Calculated properties

| crystal | functional | remark | harmonic specific heat at 100 K [J/(g K)] | harmonic specific heat at 150 K [J/(g K)] | harmonic specific heat at 200 K [J/(g K)] | harmonic specific heat at 250 K [J/(g K)] | harmonic specific heat at 300 K [J/(g K)] | harmonic specific heat at 400 K [J/(g K)] |
|---|---|---|---|---|---|---|---|---|
| a-Fe$_{72}$B$_{16}$Cr$_6$Si$_6$ | DFT-r2SCAN | a learned potential made the glass | 0.236 | 0.339 | 0.400 | 0.438 | 0.463 | 0.491 |
| non-crystalline 62In$_2$O$_3$–38Al$_2$O$_3$ (mol%) | r2SCAN+rVV10 | a learned potential made the glass | 0.178 | 0.267 | 0.339 | 0.395 | 0.436 | 0.490 |